{"formula": "La8CoPd3", "sg": "R-3m", "xc": "SOGGA", "remark": "doubtful: the cell and its end members may not have kept one structure", "mixing enthalpy with respect to R-3m La2Pd and R-3m La2Co [meV atom⁻¹]": -6.212}
{"formula": "La4CoPd", "sg": "P2/m", "xc": "r2SCAN meta-GGA", "remark": "doubtful: it includes the strain energy of another functional's geometry", "mixing enthalpy with respect to R-3m La2Pd and R-3m La2Co [meV atom⁻¹]": -21.76}